Simulation summary

ordered Hg0.6Zn0.4Se in #8, neutral zinc vacancy defect (VZn) (site 2 of 2), 30-atom cell by PBEsol => theoretical gap between filled and empty levels 0.000 eV
ordered Sn0.375Ge0.25Si0.375 in #156, neutral silicon on the tin site (SiSn) (site 2 of 3), 32-atom cell by HSE06 => theoretical gap between filled and empty levels 0.109 eV
Mo2SSe2Te in #156, selenium-site chlorine (ClSe) (site 1 of 2), 25% Cl by rev-vdW-DF2 => theoretical gap between filled and empty levels 0.000 eV
MgV2O2F6 in #5 by HSE06 => theoretical gap between filled and empty levels 3.127 eV, largest spin moment on one atom 0.847 μB
FrMnF3 in #221, manganese-site copper (CuMn), 1 in 6 by r2SCAN+rVV10 => theoretical gap between filled and empty levels 0.203 eV
LiSc2RuO6 in #14, scandium-site calcium (CaSc), 1 in 8 by HSE06 (remark: not the ground state) => theoretical gap between filled and empty levels 1.028 eV, net spin moment of the cell 11 μB, largest spin moment on one atom 1.816 μB
B-vanadium pentoxide in #15, vanadium-site selenium (Se_V), 1 in 8 by PBEsol => theoretical gap between filled and empty levels 0.000 eV
ordered InAs0.5Sb0.5 in #6, neutral antimony on the indium site (SbIn) (site 3 of 6), 24-atom cell by TM => theoretical gap between filled and empty levels 0.000 eV
Bi3Te2Se in #164, bismuth-site indium (InBi) (site 2 of 3), 1 in 18 by rVV10 => theoretical gap between filled and empty levels 0.000 eV
GaAl3N3P in #6, gallium-site cadmium (CdGa), 1 in 4 by PBE0 => theoretical gap between filled and empty levels 0.000 eV
Hg2Zn2S3Se in Cm, neutral Se-on-Hg antisite (next to 4 S), 32-atom cell by PBEsol => theoretical gap between filled and empty levels 0.140 eV, theoretical widest gap near the Fermi level 0.259 eV
ordered InAs0.875Sb0.125 in #115, indium-site titanium (TiIn) (next to 3 As and 1 Sb), 1 in 16 by HSE06 => theoretical gap between filled and empty levels 0.568 eV, net spin moment of the cell 1 μB, largest spin moment on one atom 0.912 μB
Ca2CoTeO6 in #14, neutral calcium on the cobalt site (CaCo), 40-atom cell by PBEsol => theoretical gap between filled and empty levels 0.225 eV
Cd4SSe2Te in Amm2, In substituting for Cd (next to 2 S and 2 Se), 25% In by HSE06 => theoretical gap between filled and empty levels 0.000 eV
Ge6Si9Sb in C2/m, far pair by WC => theoretical gap between filled and empty levels 0.000 eV
K2MnCl4Br2 in #139 by DD-RSH-CAM => theoretical gap between filled and empty levels 1.434 eV, largest spin moment on one atom 3.799 μB
AgInTe2 in I-42d, P substituting for Ag, 12.5% P by HSE06 => theoretical gap between filled and empty levels 0.477 eV
In7GaAs6Sb2 in #6 by HSE06 => theoretical gap between filled and empty levels 0.126 eV
stannite Cu2ZnSiTe4 in I-42m, Bi substituting for Zn, 1 in 4 by PBEsol+D3 => theoretical gap between filled and empty levels 0.000 eV
Pb7Se4Te3 in #71, neutral lead on the selenium site (PbSe) (site 2 of 2), 28-atom cell by HSE06 => theoretical gap between filled and empty levels 0.000 eV
Pb3Sn2SSe4 in #139, neutral selenium on the lead site (SePb) (next to 6 Se), 30-atom cell by HSE06 => theoretical gap between filled and empty levels 0.000 eV
ordered In0.25Ga0.75As in #156, indium-site silicon (SiIn), 1 in 4 by BEEF-vdW => theoretical gap between filled and empty levels 0.000 eV
CdAl4Sb4S in #160, antimony-site selenium (SeSb) (site 3 of 4), 1 in 16 by HSE06 => theoretical gap between filled and empty levels 0.000 eV
Cs3ReO4 in #44, oxygen-site arsenic (AsO) (5-fold site), 6.25% As by HSEsol => theoretical gap between filled and empty levels 1.304 eV, net spin moment of the cell 1 μB